DFT results

compound	system	functional	remark	result
bare Si(001)-2×1	band of the bend of GeH bonded to Ge and two Si (2 modes per cell) at the reacting site after the step SiH2Cl2(g) → SiHCl2* + H* (at the two atoms of one dimer (bare Ge and bare Ge)), in-plane cell area of 2.4 nm²	PBEsol	the product may have lower forms	harmonic wavenumber (intensity-weighted mean) 533 cm-1
4H-silicon carbide	N in an interstitial position (N(i)), 4H polytype, charge 0, Cs symmetry, local vibrational mode: the highest of 4, mainly a stretch of C-N	r2SCAN	-	harmonic wavenumber 1331 cm-1; harmonic wavenumber (¹⁵N in place of ¹⁴N at the defect's N) 1311 cm-1; harmonic wavenumber (¹³C in place of ¹²C at a C 1.38 Å from the defect's N) 1305 cm-1
hydroxylated m-HfO2(-111) with 2.3 terminal and 2.3 bridging OH groups per nm²	band of the O-H stretch of OH bonded to two Hf (one mode per cell) at the reacting site before the step O-H* + O-HfCl3* → (O)2HfCl2* + HCl (earlier: HfCl4 binds at O-H and loses Cl as HCl), in-plane cell area of 1.3 nm²	r2SCAN+rVV10	such values missed their lab check in r2SCAN+rVV10	harmonic wavenumber 3787 cm-1; anharmonic wavenumber (Morse estimate) 3598 cm-1; harmonic wavenumber with D in place of H 2756 cm-1
(0001)-oriented β-Si3N4 with 6.0 NH2 and 6.0 NH surface species per nm²	band of the bend of NH bonded to two Si (2 modes per cell) at the reacting site before the step N-H* + Si(nPr)Cl3 → N-Si(nPr)Cl2* + HCl, in-plane cell area of 1.5 nm²	r2SCAN+rVV10	such values missed their lab check in r2SCAN+rVV10	harmonic wavenumber (intensity-weighted mean) 1211 cm-1; harmonic wavenumber with D in place of H 1016 cm-1
α-gallium nitride	Fe replacing Ga complexed with H in an interstitial position (Fe(Ga)–H(i)), charge +1, C3v symmetry, local vibrational mode: the 3rd highest of 3, mostly of atoms other than the defect's H, in a phonon gap	RPBE at r2SCAN's lattice	its lab check passed, but had no case like this	harmonic wavenumber 469 cm-1
AlN(10-10) with NH2 and H coadsorbed one per site on all first-layer Al and N atoms respectively	band of the rock of CH3 bonded to Si (mixed with the antisymmetric Si-C stretch of CH3 bonded to Si; the 3rd highest in wavenumber of 3 such; 2 modes per cell) at the reacting site after the step N-H* + SiMe3(NMe2) → N-SiMe3* + HNMe2, in-plane cell area of 0.9 nm²	r2SCAN+rVV10	the product may have lower forms	harmonic wavenumber (intensity-weighted mean) 670 cm-1; harmonic wavenumber with D in place of H 523 cm-1
amorphous SiO2 with 4.1 OH per nm²	band of the antisymmetric Si-O stretch of O bonded to two Si (mixed with the antisymmetric N-C stretch of CH3 bonded to N; rock of CH3 bonded to N; one mode per cell) at the reacting site after the step O-H* + SiMe2(NMe2)2 → O-SiMe(NMe2)2* + CH4, 1.5 nm² cell	rev-vdW-DF2	such values missed their lab check in r2SCAN+rVV10; one small patch, and a learned potential made the glass; the product may have lower forms	harmonic wavenumber 1105 cm-1
surface-hydroxylated α-Al2O3(0001) with bridge-bonded OH at an areal density of 15.3 nm⁻²	band of the O-H stretch of OH bonded to two Al (the lower in wavenumber of 2 such; one mode per cell) at the reacting site before the step O-H* + SiMe2(NMe2)2 → O-SiMe2(NMe2)* + HNMe2, in-plane cell area of 1.4 nm²	r2SCAN+rVV10	such values missed their lab check in r2SCAN+rVV10	harmonic wavenumber 3806 cm-1; anharmonic wavenumber (Morse estimate) 3619 cm-1; harmonic wavenumber with D in place of H 2769 cm-1